Simulation summary

| compound | symmetry | system | theory | remark | result | experimental value |
|---|---|---|---|---|---|---|
| tetragonal CaY2Cu2Au | I4mm | lattice parameters set to CaY2Pt2Au values | MACE-MPA-0 (machine-learned potential) | without LO-TO splitting | top optical phonon 183 cm⁻¹ | - |
| tetragonal MgCu2Ga | P4/mmm | shear strain of +2.4% between the [100] and [001] directions | HSE06 hybrid DFT | - | lowest optical phonon at the zone centre (negative if imaginary) 77.41 cm⁻¹ | - |
| Cu3AuN | Pm-3m | - | HSE06 hybrid DFT | - | density of states within about 0.2 eV of the Fermi level 0.298 states/eV per atom | - |
| monoclinic Nb2TaVC2 | Cm | - | DFT (PBEsol) | without LO-TO splitting | top optical phonon 721 cm⁻¹ | - |
| tetragonal AuCuHgSnS4 | I-4 | - | HISS+SOC | - | calculated band gap 0.9 eV | - |
| KZnP | P4/nmm | - | DFT (PBEsol) | - | energy of formation -0.4 eV per atom | - |
| rhombohedral LiOsF6 | R-3 | - | r2SCAN+SOC | - | net moment 0.4 μB per atom | - |
| tetragonal Ba3SiO5 | I4/mcm | - | mBEEF | - | calculated band gap 4.3 eV | - |
| tetragonal K2AgAuH6 | I4/mmm | - | DD-r2SCANH | - | calculated band gap 3.1 eV | - |
| Ag3H2F | Immm | at 1.5 GPa | r2SCAN meta-GGA | - | volume 12 Å³ per atom | - |
| tetragonal LiAgZnBr4 | I-4 | - | HSE06 hybrid DFT | - | calculated band gap 4.1 eV | - |
| Rb2VF4 | I4/mmm | -0.5% biaxial strain in the (001) plane | r2SCAN+D3(BJ) | - | volume 17 Å³ per atom | - |
| cubic SrPbAlTaO6 | F-43m | - | SevenNet-l3i5 (machine-learned potential) | - | elastic Debye temperature 482.6 K | - |
| rhombohedral Ba2AsPS6 | R3 | lattice parameters set to Ca2AsPS6 values | HSE06+D3(BJ) | - | calculated smallest direct gap 2.480 eV | - |
| tetragonal Ag3Pd | I4/mmm | - | HSE06 hybrid DFT | - | energy of formation -0.1 eV per atom | - |
| trigonal Al2PAs | P3m1 | [0001] axis strained uniaxially by -1.5% | SevenNet-0+D3(BJ) (machine-learned potential) | - | volume 21 Å³ per atom | - |
| tetragonal GaPO4 | I-4 | - | DFT (PBEsol) | - | energy of formation -2.2 eV per atom | GaPO4 (trigonal, P3121): formation enthalpy = -1413 kJ/mol |
| Cd4LaY | F-43m | - | PET-OMAD-S (machine-learned potential) | - | lowest optical phonon at the zone centre (negative if imaginary) 58.66 cm⁻¹ | - |
| orthorhombic Ag3Al5 | Pmm2 | - | DFT (PBEsol) | - | resistivity at 300 K 8 μΩ cm | - |
| hexagonal Mg3PdGa2Al3 | P-62m | - | DFT (PBEsol) | - | lowest optical phonon at the zone centre (negative if imaginary) 111.7 cm⁻¹; resistivity from phonons at 300 K (in the basal plane) 11.85 μΩ cm; resistivity from phonons at 300 K (along c) 9.279 μΩ cm; electron-phonon coupling constant λ 0.432; electrons' mean free path at 300 K 10.19 nm | - |
| VWSe3Te | P3m1 | - | r2SCAN+D3(BJ) | without LO-TO splitting | top optical phonon 351 cm⁻¹ | - |
| cubic AgSn2 | Fm-3m | - | HSE06 hybrid DFT | - | energy of formation 0.1 eV per atom | - |
| cubic MgSeO | P213 | - | DFT (PBEsol) | - | bulk modulus 85 GPa | - |
| tetragonal LaCoSi | I41md | - | rev-vdW-DF2 | - | density of states within about 0.2 eV of the Fermi level 0.867 states/eV per atom | - |
| K4PdPtS4 | Cm | - | r2SCAN meta-GGA | - | highest zone-centre vibration of the computed cell 351.4 cm⁻¹; energy of mixing from K2PtS2 and K2PdS2 in the Cmc21 structure 0.019 meV/atom | - |
| rhombohedral Pb2Zn4S5Se | R3m | - | r2SCAN meta-GGA | - | mean electron mass 0.78 electron masses | - |
| trigonal In2Al4P3As3 | P3m1 | lattice parameters set to Ga2Al4P3As3 values | DFT-LDA | - | calculated smallest direct gap 1.657 eV | - |
| cubic ZnTiIrGa | F-43m | - | DFT (PBEsol) | - | lowest optical phonon at the zone centre (negative if imaginary) 119.6 cm⁻¹; birefringence (extraordinary less ordinary index) 0.000 | - |
| orthorhombic ZnPt2In | Pmm2 | biaxial ε∥ = -0.5%, (010) plane | DFT (PBEsol) | - | density of states within about 0.2 eV of the Fermi level 0.266 states/eV per atom; mean Fermi velocity 10.68 10⁵ m/s; energy relative to the unstrained cell 0.590 meV/atom; mean in-plane stress, positive in tension -1.319 GPa | - |
| rhombohedral BaSrAsI | R3m | - | MACE-MPA-0 (machine-learned potential) | without LO-TO splitting | top optical phonon 136 cm⁻¹ | - |
| tetragonal Cs2K2OAt2 | I4/mmm | - | SG4 | - | mean electron mass 0.29 electron masses | - |
| LuZnAl | Imma | on the lattice of LaZnAl | r2SCAN meta-GGA | - | resistivity at 300 K 25 μΩ cm | - |